First-principles data

bismuthinite (Bi2S3) (space group Pnma), +3% biaxial strain in the (100) plane, other dimensions held; PET-OMAD-S+D3(BJ) (machine-learned potential); strain energy per atom: 14.79 meV per atom; direction-averaged in-plane stress σip (positive for tension): 3.206 GPa